tetragonal HfRhIn5 [P4/mmm] was studied in DFT (LDA), where its N(E) within ~0.2 eV of EF equals 0.409 states/eV per atom. PdPt2BiTe [P21/m] was studied in PET-OMat-S (machine-learned potential) (remark: doubtful: it relaxed to a cell whose proportions differ from the given one's by over 8%), where its formation energy per atom equals -0.18 eV per atom.